- Zr<sub>2</sub>Pd<sub>3</sub>PtSi<sub>4</sub> (space group C222): MACE-MPA-0 (machine-learned potential) B<sub>0</sub> 171 GPa
- Mg<sub>2</sub>Pd<sub>5</sub>Al (space group Pbam), Pb incorporated on the Mg sublattice (PbMg), 1 of 8 replaced: DFT-HSE06 density of states within about 0.4 eV of the Fermi energy 0.190 states/eV per atom
- CoGa<sub>2</sub>(100) surface (space group I4/mmm), d<sub>slab</sub> = 7.9 Å: DFT-PBEsol E<sub>vac</sub> − E<sub>F</sub> 4.59 eV
- MoSi<sub>2</sub>O<sub>6</sub>(001) surface (space group C2/c), d<sub>slab</sub> = 4.9 Å: vdW-DF-cx E<sub>vac</sub> − E<sub>F</sub> 4.44 eV
- β-Na2ThF6, (10-10)-oriented surface, 10.4-Å-thick slab: r²SCAN+SOC electron affinity 1.06 eV
- Sc<sub>3</sub>AsSeS (space group Imm2): BEEF-vdW cell volume per atom 19.9 A^3/atom
- NbMoS4 (space group Cm): r²SCAN+D3(BJ) average layer-to-layer distance 5.996 Å
- SrZn<sub>3</sub>Ga (space group I4mm), Ge incorporated on the Ga sublattice (GeGa), 1 of 5 replaced: DFT-HSE06 density of states within about 0.4 eV of the Fermi energy 0.354 states/eV per atom
- LaSc2In3 (space group P4/mmm), Ta substituting for Sc, 1 in 8: DFT-HSE06 substitution energy E<sub>sub</sub> 2.33 eV
- SrMgZnGa2 (space group I-4m2), (100) surface, 4.4 Å film: vdW-DF3-opt1 (remark: doubtful: it includes the strain energy of another functional's geometry) surface energy σ 0.92 J/m²
- Mg<sub>5</sub>Zn(110) surface (space group P4/mmm), d<sub>slab</sub> = 11.2 Å: rev-vdW-DF2 (remark: doubtful: it includes the strain energy of another functional's geometry) surface energy σ 0.79 J/m²
- TiRhCoSn(110) surface (space group F-43m), d<sub>slab</sub> = 6.5 Å: rVV10 (remark: not the ground state; doubtful) largest on-site spin moment 0.000 μ_B
- HfVZrCrN<sub>4</sub> (space group Pmm2): r²SCAN+rVV10 calculated VBM–CBM gap 0.00 eV
- KTiPSe<sub>5</sub> (space group C2/m): PET-OMAD-S (machine-learned potential) cell volume per atom 27.1 A^3/atom
- ScCu<sub>9</sub>Al<sub>2</sub> (space group C2/m), neutral Cu vacancy defect (VCu) (7-fold site), 36 atoms/cell: DFT-PBEsol (remark: doubtful: a label or description may not fit the structure that was computed) density of states within about 0.4 eV of the Fermi energy 0.443 states/eV per atom
- Hf2PdCu (space group P4/mmm), (110) surface, 6.9 Å film: DFT-PBEsol density of states within about 0.2 eV of the Fermi energy 1.335 states/eV per atom